Simulation summary

r²SCAN gives Mn (space group R-3m) (5 GPa) a relative volume change of -1.550 %. GGA-PBEsol gives Cd6S5Se (space group P31m) a V/N of 25 Å3/atom. PET-MAD-S 1.6 (machine-learned potential) gives Al4As4BSb (space group I-4m2) (remark: without LO-TO splitting) a highest-frequency Γ mode without LO–TO splitting of 563 1/cm. HSE06 gives MgCd5S4TeSe (space group Cm) a calculated bandgap energy of 1.6 eV. r²SCAN+D3(BJ) gives 1T-PtSe2 (uniaxial strain ∥ [11-20]: +0.5%) (remark: without LO-TO splitting) a highest-frequency Γ mode without LO–TO splitting of 228 1/cm. r²SCAN+SOC gives Mg2NbZn3 intermetallic (space group P4/mmm) a formation energy from the elements of -0.1 eV atom⁻¹. PET-OMat-S (machine-learned potential) predicts that IrSnTe (space group P21/c) (-3% biaxial strain in the (001) plane) has a ΔE vs. the undeformed cell of 31.86 meV/atom and an average in-plane stress (σxx + σyy)/2 (tensile > 0) of -7.566 GPa. GGA-PBEsol gives sodium scandium manganese chloride (NaScMnCl6) (space group P312) a V/N of 24 Å3/atom. r²SCAN predicts that ZrPtGa intermetallic (space group P6_3/mmc) (uniaxial strain ∥ [11-20]: -0.75%) has a minimum optical phonon frequency ω_min at the Γ point (imaginary modes negative) of 37.50 1/cm. HSE06 gives AlGa3NSb3 (space group Pmm2) a formation energy from the elements of 0.1 eV atom⁻¹. PET-OMat-S (machine-learned potential) gives BaLa3Pd intermetallic (space group I4mm) a minimum optical phonon frequency ω_min at the Γ point (imaginary modes negative) of 25.75 1/cm. LDA predicts that lanthanum zinc phosphide (LaZnP) (space group Cmcm) has a DOS within ~0.4 eV of EF of 0.418 states/eV per atom. MS0 predicts that RhPtZnIn intermetallic (space group Pmmm) has a V/N of 15 Å3/atom. LDA gives LaAg2Al2 intermetallic (space group I4/mmm) a DOS within ~0.2 eV of EF of 0.588 states/eV per atom. PET-OMAD-S (machine-learned potential) gives zinc tungsten nitride (ZnWN2) (space group P6_3/mmc) a bulk modulus B of 273 GPa. PET-OMAD-S (machine-learned potential) gives Ga2La6NO (space group Fm-3m) (remark: without LO-TO splitting) a highest-frequency Γ mode without LO–TO splitting of 348 1/cm. GGA-PBEsol predicts that AlAsC2W4 (space group P-6m2) has a minimum optical phonon frequency ω_min at the Γ point (imaginary modes negative) of 27.77 1/cm. GGA-PBEsol gives La2AgSn3 intermetallic (space group Cm) a formation energy from the elements of -0.7 eV atom⁻¹. GGA-PBEsol gives hafnium vanadium carbide (HfV3C4) (space group Pm-3m) a bulk modulus B of 292 GPa. r²SCAN gives Ca2MgIn3Zn4 intermetallic (space group C222) a calculated density of 5.313 g/cm³, an avg. NN distance rNN of 2.728 Å, a lattice constant a of 6.232 Å, a b of 11.47 Å, a c-axis length of 6.211 Å and an average nearest-neighbor distance around Mg (CN = 8) of 2.931 Å. HSE06 predicts that YScIn2N4 (space group Cmmm) has a V/N of 13 Å3/atom. GGA-PBEsol predicts that As2O8SrZr (space group C2/m) (8 GPa) has a minimum optical phonon frequency ω_min at the Γ point (imaginary modes negative) of -74.81 1/cm, a ⟨ε∞⟩ of 3.660 and a long-wavelength index of refraction (isotropic average) of 1.913. RS-DDH predicts that Al2S3 (space group C2/m) has a calculated bandgap energy of 2.7 eV. Experimentally, Al2S3 (α, P61) has a band gap of 4.1 eV (300 K). r²SCAN gives strontium vanadium bismuth oxide (Sr3VBiO8) (space group R3m) a V/N of 16 Å3/atom. MACE-MPA-0 (machine-learned potential) predicts that cadmium zinc tin oxide (CdZnSn2O6) (space group R3) has a bulk modulus B of 129 GPa. PET-OMat-S (machine-learned potential) gives AgMg2GaSe4 (space group I-42m) a V/N of 26 Å3/atom. HSE06+D3(BJ) predicts that zinc aluminum tin oxide (ZnAl2SnO6) (space group P-3m1) (+0.8% isotropic strain within the (0001) plane) has a calculated minimum vertical band gap of 0.469 eV. HSE06 gives pyroxene-type BiGaO3 a calculated minimum vertical band gap of 3.196 eV. LDA gives PdAg (space group Pmmn) a formation energy from the elements of 0.0 eV atom⁻¹. rVV10 gives C2Nb4SSeTe2 (space group Cm) (+1% isotropic strain within the (100) plane) a ΔE vs. the undeformed cell of 2.851 meV/atom and an average in-plane stress (σxx + σyy)/2 (tensile > 0) of 2.442 GPa. SG4 gives Hg4SSe3 (space group Amm2) a calculated bandgap energy of 0.0 eV. PBEsol+D3 gives LaF2Cl (space group R-3m) (remark: without LO-TO splitting) a highest-frequency Γ mode without LO–TO splitting of 389 1/cm.